In the lab, TiO2 (rutile, P42/mnm) shows a mean surface energy of 2.2 J/m² (surface enthalpy). According to r2SCAN, the (001) surface of TiO2(B) [C2/m] (6.3 Å film) has a surface energy of 0.62 J/m2.
At the r2SCAN level, NiZnSe₂ [R-3m] shows a volume of 16.9 Å³/atom.
According to PBE, a Ti-on-Sc substitution (Ti_Sc) in rock-salt scandium nitride (12.5% Ti) has a lattice constant a of 4.476 Å, a mean distance from the doped site to its 6 nearest neighbours of 2.184 Å and a change in volume per atom of -2.747 %.
At the PBEsol level, a sheet of HfZr3Sn4Se16 shows a density of states within about 0.4 eV of the Fermi level of 0.225 states/eV per atom and an energy of mixing from HfSnSe4 and ZrSnSe4 as such sheets of -0.007 meV/atom.